Calculated properties

| crystal | symmetry | case | theory | result | expt. |
|---|---|---|---|---|---|
| lanthanum bismuth iodide La₂BiI₅ | C2/m | - | HSE06 | computed minimum vertical gap between the valence and conduction bands 1.20 eV | - |
| VNaCl₂F₄ | C2/m | - | r2SCAN | computed minimum vertical gap between the valence and conduction bands 1.73 eV | - |
| barium phosphide Ba₃P₄ | Fdd2 | - | HSE06 | computed minimum vertical gap between the valence and conduction bands 1.09 eV | - |
| ScBa₂O₃F | I4mm | - | HSE06 | computed minimum vertical gap between the valence and conduction bands 5.25 eV | - |
| thallium copper oxide TlCuO | I4/mmm | - | HSE06 | computed minimum vertical gap between the valence and conduction bands 1.12 eV | - |
| LuHS2 | Cmc21 | - | HSE06 | computed minimum vertical gap between the valence and conduction bands 3.58 eV | - |
| calcium yttrium beryllium nitride Ca₂Y₂BeN₄ | P4/nmm | - | HSE06 | computed minimum vertical gap between the valence and conduction bands 1.36 eV | - |
| K₃P (tripotassium phosphide) | P6₃/mmc | - | r²SCAN+rVV10 | computed minimum vertical gap between the valence and conduction bands 0.69 eV | - |
| LiAlSiO4 | I-4 | - | HSE06 | computed minimum vertical gap between the valence and conduction bands 7.42 eV; density ρ 2.60 g/cm3; decomposition energy ΔEd (compound minus competing phases) 70 meV/atom | LiAlSiO4 (eucryptite): density 2.67 g/cm³ (specific gravity) |
| potassium silver fluoride KAgF₂ | I4₁/amd | - | HSE06 | computed minimum vertical gap between the valence and conduction bands 3.91 eV; density ρ 4.39 g/cm3; decomposition energy ΔEd (compound minus competing phases) 7 meV/atom | - |
| Ca₂PF | R3̄m | - | r2SCAN | computed minimum vertical gap between the valence and conduction bands 1.69 eV | - |
| ordered PtSe₀.₇₅S₀.₂₅ | P4̄2m | - | HSE06 | computed minimum vertical gap between the valence and conduction bands 1.37 eV | - |
| Be₃S₂O₈Cl₂ | I4̄ | - | HSE06 | computed minimum vertical gap between the valence and conduction bands 8.32 eV; density ρ 2.31 g/cm3; decomposition energy ΔEd (compound minus competing phases) 34 meV/atom | - |
| strontium beryllium phosphide SrBe₂P₂ | P3̄m1 | - | HSE06 | computed minimum vertical gap between the valence and conduction bands 1.76 eV; density ρ 3.22 g/cm3 | - |
| silver rhenium oxide Ag₅Re₃O₁₂ | P4̄ | without spin polarization | r2SCAN | computed minimum vertical gap between the valence and conduction bands 2.76 eV | - |
| nickel fluoride Ni₂F₅ | P1̄ | - | r²SCAN+U | computed minimum vertical gap between the valence and conduction bands 0.71 eV | - |
| Cs2KAs | F-43m | - | r2SCAN | computed minimum vertical gap between the valence and conduction bands 1.53 eV | - |
| AlLiSi₂O₆ | I4̄2d | - | HSE06 | computed minimum vertical gap between the valence and conduction bands 7.52 eV | - |
| Ba4Fe4O9F2 | C2 | - | r2SCAN | computed minimum vertical gap between the valence and conduction bands 2.05 eV | - |
| RbBaNb2S6 | P-3m1 | - | HSE06 | computed minimum vertical gap between the valence and conduction bands 0.76 eV | - |
| BaPbF₆ (barium hexafluoroplumbate(IV)) | R3̄ | - | r2SCAN | computed minimum vertical gap between the valence and conduction bands 4.09 eV | - |
| ordered Mg₀.₅Zn₀.₅Te | R3m | - | HSEsol | computed minimum vertical gap between the valence and conduction bands 2.38 eV; density ρ 4.70 g/cm3; decomposition energy ΔEd (compound minus competing phases) 17 meV/atom | - |
| PtGeS | P2₁3 | - | HSE06 | computed minimum vertical gap between the valence and conduction bands 1.93 eV | - |
| barium tantalum sulfide Ba₅Ta₄S₁₅ | R3̄m | - | HSEsol | computed minimum vertical gap between the valence and conduction bands 0.82 eV; computed E_gap with SO coupling 0.71 eV; density ρ 5.56 g/cm3; decomposition energy ΔEd (compound minus competing phases) 26 meV/atom | - |
| Na4CoO4F | C2/m | - | r2SCAN | computed minimum vertical gap between the valence and conduction bands 1.22 eV | - |
| potassium barium antimonide KBaSb | F4̄3m | - | r²SCAN+rVV10 | computed minimum vertical gap between the valence and conduction bands 1.54 eV | - |
| calcite-type aluminium orthoborate | R3̄c | - | HSE06 | computed minimum vertical gap between the valence and conduction bands 8.06 eV | - |
| strontium aluminum lead hydride SrAlPbH | P3m1 | - | HSE06 | computed minimum vertical gap between the valence and conduction bands 1.05 eV; density ρ 5.83 g/cm3 | - |
| BaAg4TeSe2 | R-3m | - | HSE06 | computed minimum vertical gap between the valence and conduction bands 0.43 eV | - |
| ordered ZrSe₁.₅S₀.₅ | P3̄m1 | - | HSE06 | computed minimum vertical gap between the valence and conduction bands 1.25 eV | - |
| lanthanum indium oxide La₄In₂O₉ | C2/m | - | r2SCAN | computed minimum vertical gap between the valence and conduction bands 3.29 eV | - |
| Cr₂CuB₂O₁₀ | C2 | - | PBE | computed minimum vertical gap between the valence and conduction bands 1.14 eV | - |